Relaxed structures from a DFT study of CH3 adsorbed on Al/Co-terminated CoAl(110) precovered with 17.6 Co per nm²

They can include metastable forms and reference structures, such as a clean host or a free molecule. Learned potentials proposed many of the starting structures, and made any amorphous part.

A slab (Al32CCo48H3, net moment 32.3 μB), relaxed in rev-vdW-DF2 with the first 32 atoms held:
84
Lattice="9.8332 0 0 -3.2777 9.2708 0 0 0 22.5" pbc="T T F"
Al 0 0 6
Co 2.458 0 6
Al 4.917 0 6
Co 7.375 0 6
Co -0.819 2.318 6
Al 1.639 2.318 6
Co 4.097 2.318 6
Al 6.555 2.318 6
Al -1.639 4.635 6
Co 0.819 4.635 6
Al 3.278 4.635 6
Co 5.736 4.635 6
Co -2.458 6.953 6
Al 0 6.953 6
Co 2.458 6.953 6
Al 4.917 6.953 6
Co 0.819 1.159 8.007
Al 3.278 1.159 8.007
Co 5.736 1.159 8.007
Al 8.194 1.159 8.007
Al 0 3.477 8.007
Co 2.458 3.477 8.007
Al 4.917 3.477 8.007
Co 7.375 3.477 8.007
Co -0.819 5.794 8.007
Al 1.639 5.794 8.007
Co 4.097 5.794 8.007
Al 6.555 5.794 8.007
Al -1.639 8.112 8.007
Co 0.819 8.112 8.007
Al 3.278 8.112 8.007
Co 5.736 8.112 8.007
Al 0.004 0.003 10.018
Co 2.462 0 10.017
Al 4.919 0.001 10.014
Co -0.82 2.317 10.015
Al 1.641 2.315 10.011
Co 4.099 2.316 10.017
Al 6.555 2.315 10.014
Al -1.637 4.635 10.01
Co 0.818 4.636 10.008
Al 3.28 4.634 10.011
Co 5.737 4.631 10.017
Al 4.915 6.948 10.018
Co -2.459 6.953 10.015
Al 0.001 6.951 10.01
Co 2.459 6.953 10.016
Co 4.099 9.269 10.023
Al 3.287 1.166 12.049
Al 8.209 1.158 12.038
Al 0.014 3.471 12.026
Co 2.463 3.473 12.032
Al 4.913 3.465 12.049
Co 7.38 3.474 12.043
Co -0.819 5.793 12.045
Al 1.648 5.782 12.026
Al 6.552 5.791 12.026
Al -1.637 8.115 12.026
Co 0.823 8.107 12.043
Al 3.283 8.098 12.038
Co 0.84 1.174 12.062
Co 5.744 1.152 12.053
Co 4.089 5.769 12.062
Co 5.74 8.109 12.054
Co 4.207 2.239 14.03
Co -0.763 2.318 14.002
Co 1.699 2.34 14.03
Co 6.619 2.305 13.979
Co -1.635 4.626 13.98
Co 3.275 4.569 14.031
Co 5.779 4.624 13.988
Co 0.761 4.676 13.98
Co -2.452 6.948 13.994
Co 2.476 6.899 14.002
Co 4.926 6.926 13.983
Co 0.009 6.95 13.98
Co -0.795 9.232 13.988
Co 1.672 9.215 13.979
Co 4.131 9.247 14.003
Co -3.25 9.27 13.983
C 3.056 3.049 15.543
H 2.067 2.652 15.921
H 3.096 4.111 15.926
H 3.831 2.499 16.123

A slab (Al32CCo48H3, net moment 32.3 μB), relaxed in rev-vdW-DF2 with the first 32 atoms held:
84
Lattice="9.8332 0 0 -3.2777 9.2708 0 0 0 22.5" pbc="T T F"
Al 0 0 6
Co 2.458 0 6
Al 4.917 0 6
Co 7.375 0 6
Co -0.819 2.318 6
Al 1.639 2.318 6
Co 4.097 2.318 6
Al 6.555 2.318 6
Al -1.639 4.635 6
Co 0.819 4.635 6
Al 3.278 4.635 6
Co 5.736 4.635 6
Co -2.458 6.953 6
Al 0 6.953 6
Co 2.458 6.953 6
Al 4.917 6.953 6
Co 0.819 1.159 8.007
Al 3.278 1.159 8.007
Co 5.736 1.159 8.007
Al 8.194 1.159 8.007
Al 0 3.477 8.007
Co 2.458 3.477 8.007
Al 4.917 3.477 8.007
Co 7.375 3.477 8.007
Co -0.819 5.794 8.007
Al 1.639 5.794 8.007
Co 4.097 5.794 8.007
Al 6.555 5.794 8.007
Al -1.639 8.112 8.007
Co 0.819 8.112 8.007
Al 3.278 8.112 8.007
Co 5.736 8.112 8.007
Al 0.002 0 10.009
Co 2.457 0.001 10.009
Al 4.919 -0.001 10.011
Co -0.82 2.318 10.015
Al 1.639 2.316 10.009
Co 4.098 2.318 10.015
Al 6.554 2.313 10.018
Al -1.635 4.638 10.018
Co 0.823 4.636 10.016
Al 3.28 4.636 10.014
Co 5.738 4.634 10.022
Co -2.458 6.952 10.015
Al 0.002 6.951 10.011
Co 2.46 6.952 10.017
Al 4.917 6.951 10.014
Co 4.098 9.267 10.016
Al 3.287 1.147 12.026
Co 0.82 1.158 12.044
Al 8.191 1.156 12.025
Al 0.002 3.48 12.025
Co 2.462 3.472 12.042
Al 4.922 3.463 12.037
Al 1.648 5.801 12.048
Al 6.57 5.794 12.037
Al -1.625 8.107 12.026
Co 0.825 8.108 12.031
Al 3.274 8.101 12.048
Co 5.742 8.11 12.042
Co 5.729 1.135 12.061
Co 7.379 3.474 12.054
Co -0.799 5.809 12.061
Co 4.105 5.789 12.053
Co 2.399 0.042 13.981
Co -0.816 2.316 13.995
Co 1.646 2.316 13.978
Co 4.114 2.266 14.001
Co 6.563 2.29 13.982
Co -1.61 4.638 13.982
Co 0.844 4.6 13.988
Co 3.31 4.579 13.978
Co 5.768 4.613 14.002
Co 2.568 6.876 14.028
Co 4.981 6.942 13.978
Co -2.404 6.954 14.001
Co 0.058 6.979 14.03
Co 1.634 9.207 14.03
Co -3.273 9.265 13.978
Co 4.139 9.26 13.988
C 1.417 7.689 15.541
H 0.43 7.294 15.925
H 1.463 8.751 15.925
H 2.196 7.137 16.113

A slab (Al32CCo48H3, net moment 32.3 μB), relaxed in rev-vdW-DF2 with the first 32 atoms held:
84
Lattice="9.8332 0 0 -3.2777 9.2708 0 0 0 22.5" pbc="T T F"
Al 0 0 6
Co 2.458 0 6
Al 4.917 0 6
Co 7.375 0 6
Co -0.819 2.318 6
Al 1.639 2.318 6
Co 4.097 2.318 6
Al 6.555 2.318 6
Al -1.639 4.635 6
Co 0.819 4.635 6
Al 3.278 4.635 6
Co 5.736 4.635 6
Co -2.458 6.953 6
Al 0 6.953 6
Co 2.458 6.953 6
Al 4.917 6.953 6
Co 0.819 1.159 8.007
Al 3.278 1.159 8.007
Co 5.736 1.159 8.007
Al 8.194 1.159 8.007
Al 0 3.477 8.007
Co 2.458 3.477 8.007
Al 4.917 3.477 8.007
Co 7.375 3.477 8.007
Co -0.819 5.794 8.007
Al 1.639 5.794 8.007
Co 4.097 5.794 8.007
Al 6.555 5.794 8.007
Al -1.639 8.112 8.007
Co 0.819 8.112 8.007
Al 3.278 8.112 8.007
Co 5.736 8.112 8.007
Al -0.001 0.003 10.014
Co 2.456 0.002 10.017
Al 4.914 0.003 10.011
Co 7.374 0.001 10.015
Al 1.636 2.317 10.014
Co 4.092 2.318 10.016
Al 6.551 2.315 10.018
Co 9.011 2.32 10.022
Al -1.638 4.641 10.018
Co 0.818 4.636 10.015
Al 3.276 4.638 10.009
Co 5.736 4.635 10.015
Co -2.46 6.958 10.016
Al -0.003 6.955 10.011
Co 2.458 6.953 10.009
Al 4.914 6.954 10.009
Al 3.267 1.154 12.048
Al 8.178 1.16 12.037
Al -0.007 3.492 12.037
Co 2.453 3.483 12.042
Al 4.913 3.474 12.025
Al 1.628 5.808 12.027
Co 4.094 5.796 12.043
Al 6.557 5.798 12.025
Al -1.638 8.124 12.048
Co 0.812 8.117 12.031
Al 3.261 8.118 12.027
Co 5.728 8.115 12.043
Co 5.713 1.145 12.062
Co 0.809 1.166 12.053
Co 7.369 3.481 12.054
Co -0.814 5.82 12.062
Co 7.315 0.002 14.001
Co 9.763 0.014 13.978
Co 2.342 0.082 14.029
Co 6.524 2.319 13.983
Co 8.978 2.343 14.002
Co 1.603 2.379 13.978
Co 4.069 2.357 13.987
Co 3.267 4.641 13.978
Co 5.73 4.64 13.995
Co 0.798 4.691 14.001
Co 8.182 4.665 13.983
Co 2.512 6.915 13.982
Co -0.001 7.018 14.03
Co 4.907 6.961 13.978
Co 7.328 6.967 13.988
Co 1.578 9.248 14.03
C 0.214 8.543 15.538
H 0.173 7.481 15.923
H 1.204 8.94 15.914
H -0.56 9.094 16.119

A slab (Al32CCo48H3, net moment 32.8 μB), relaxed in rev-vdW-DF2 with the first 32 atoms held:
84
Lattice="9.8332 0 0 -3.2777 9.2708 0 0 0 22.5" pbc="T T F"
Al 0 0 6
Co 2.458 0 6
Al 4.917 0 6
Co 7.375 0 6
Co -0.819 2.318 6
Al 1.639 2.318 6
Co 4.097 2.318 6
Al 6.555 2.318 6
Al -1.639 4.635 6
Co 0.819 4.635 6
Al 3.278 4.635 6
Co 5.736 4.635 6
Co -2.458 6.953 6
Al 0 6.953 6
Co 2.458 6.953 6
Al 4.917 6.953 6
Co 0.819 1.159 8.007
Al 3.278 1.159 8.007
Co 5.736 1.159 8.007
Al 8.194 1.159 8.007
Al 0 3.477 8.007
Co 2.458 3.477 8.007
Al 4.917 3.477 8.007
Co 7.375 3.477 8.007
Co -0.819 5.794 8.007
Al 1.639 5.794 8.007
Co 4.097 5.794 8.007
Al 6.555 5.794 8.007
Al -1.639 8.112 8.007
Co 0.819 8.112 8.007
Al 3.278 8.112 8.007
Co 5.736 8.112 8.007
Co 2.46 -0.001 10.017
Al 4.921 0.003 10.013
Co 7.376 -0.001 10.016
Co -0.818 2.317 10.016
Al 1.639 2.319 10.01
Co 4.097 2.32 10.014
Al 6.555 2.318 10.017
Co 0.817 4.633 10.022
Al 3.277 4.636 10.012
Co 5.734 4.635 10.014
Al 8.193 4.63 10.013
Co -2.457 6.952 10.017
Al 0.003 6.951 10.009
Co 2.46 6.956 10.022
Al 4.915 6.952 10.01
Al -3.276 9.27 10.008
Co 0.821 1.158 12.036
Al 3.285 1.156 12.023
Al 8.201 1.154 12.032
Co 2.46 3.473 12.048
Al 4.925 3.47 12.037
Co -0.812 5.786 12.041
Al 1.645 5.79 12.039
Co 4.101 5.794 12.048
Al 6.56 5.788 12.023
Al -1.631 8.106 12.033
Co 0.83 8.107 12.041
Co 5.738 8.111 12.036
Co 5.75 1.159 12.062
Al -0.004 3.46 12.054
Co 7.379 3.463 12.062
Al 3.292 8.121 12.054
Co 1.653 2.3 13.978
Co 4.09 2.307 13.996
Co 6.514 2.347 14.04
Co -1.61 4.643 13.972
Co 0.836 4.61 14.009
Co 3.29 4.627 13.984
Co 5.744 4.646 13.996
Co -2.426 6.913 14.001
Co 0.029 6.933 13.98
Co 2.488 6.946 14.009
Co 4.938 6.946 13.978
Co -3.178 9.2 13.965
Co 1.642 9.241 13.973
Co -0.771 9.254 14.001
Co 7.474 0.025 14.051
Co 9.025 2.217 14.051
C 7.671 1.528 15.563
H 7.583 0.498 16.003
H 8.614 1.954 16.002
H 6.834 2.121 16.024

A slab (Al32CCo48H3, net moment 32.8 μB), relaxed in rev-vdW-DF2 with the first 32 atoms held:
84
Lattice="9.8332 0 0 -3.2777 9.2708 0 0 0 22.5" pbc="T T F"
Al 0 0 6
Co 2.458 0 6
Al 4.917 0 6
Co 7.375 0 6
Co -0.819 2.318 6
Al 1.639 2.318 6
Co 4.097 2.318 6
Al 6.555 2.318 6
Al -1.639 4.635 6
Co 0.819 4.635 6
Al 3.278 4.635 6
Co 5.736 4.635 6
Co -2.458 6.953 6
Al 0 6.953 6
Co 2.458 6.953 6
Al 4.917 6.953 6
Co 0.819 1.159 8.007
Al 3.278 1.159 8.007
Co 5.736 1.159 8.007
Al 8.194 1.159 8.007
Al 0 3.477 8.007
Co 2.458 3.477 8.007
Al 4.917 3.477 8.007
Co 7.375 3.477 8.007
Co -0.819 5.794 8.007
Al 1.639 5.794 8.007
Co 4.097 5.794 8.007
Al 6.555 5.794 8.007
Al -1.639 8.112 8.007
Co 0.819 8.112 8.007
Al 3.278 8.112 8.007
Co 5.736 8.112 8.007
Al 0 0 10.012
Co 2.457 -0.001 10.014
Co -0.817 2.32 10.022
Al 1.638 2.316 10.009
Co 4.099 2.316 10.017
Al 6.56 2.315 10.008
Al -1.633 4.638 10.013
Co 0.821 4.634 10.016
Al 3.28 4.634 10.008
Co 5.738 4.634 10.017
Co -2.458 6.955 10.013
Al 0.001 6.953 10.016
Co 2.46 6.952 10.016
Al 4.918 6.954 10.01
Al 1.638 9.265 10.013
Co 4.096 9.268 10.022
Co 5.745 1.15 12.041
Co 0.825 1.157 12.048
Al 3.284 1.152 12.023
Al 8.202 1.154 12.039
Co 2.462 3.475 12.036
Al 4.926 3.47 12.032
Co 7.387 3.471 12.041
Al 1.647 5.789 12.031
Co 4.1 5.792 12.036
Al 6.564 5.791 12.023
Al -1.629 8.105 12.036
Co 5.739 8.107 12.048
Al 0.016 3.485 12.054
Co -0.805 5.794 12.061
Co 0.825 8.098 12.061
Al 3.275 8.094 12.054
Co 2.469 0.009 13.995
Co 4.949 0.004 13.972
Co -0.786 2.308 14.009
Co 1.664 2.308 13.977
Co 4.134 2.275 14.001
Co 6.588 2.295 13.979
Co 3.382 4.562 13.964
Co 5.789 4.616 14.001
Co 8.202 4.604 13.972
Co 0.922 4.657 14.048
Co 2.472 6.849 14.048
Co 4.934 6.933 13.977
Co 7.37 6.94 13.995
Co -0.04 6.981 14.037
Co 4.118 9.243 14.009
Co -3.262 9.26 13.984
C 1.115 6.164 15.558
H 1.026 5.135 15.998
H 2.056 6.591 15.998
H 0.276 6.758 16.016
